{"compound": "the reaction Ru(EtCp)(dmpd)* → Ru(EtCp)* + dmpd* on Ru(0001) precovered with 7.5 O per nm²", "system": "1.59 nm² cell, dmpd: 2,4-dimethylpentadienyl", "method": "harmonic transition-state theory on optB88-vdW//rev-vdW-DF2", "remark": "the same calculation in rev-vdW-DF2 missed its lab check on clean surfaces' barriers; the path may rise further; only an estimate, as no saddle converged; may be too fast, as any rise to the separated fragments isn't counted", "log10(kf/s⁻¹) at 200 °C": -9.3, "log10(kf/s⁻¹) at 300 °C": -5.2, "log10(kf/s⁻¹) at 400 °C": -2.2, "log10 of the reactive uptake coefficient at 300 °C, excluding site blocking by the layer": -8.9}